Computed values

compound & symmetry & theory & enthalpy of formation [eV/atom] \\
\hline
Bi$_{2}$MnRuO$_{8}$ & Cmmm & r2SCAN+U & -1.29 \\
Ba3Bi(BO3)3 & R-3 & DFT (r2SCAN) & -2.73 \\
YFeCo & P-6m2 & DFT (r2SCAN) & 0.04 \\
Ta5Sn & Cmmm & DFT (r2SCAN) & -0.05 \\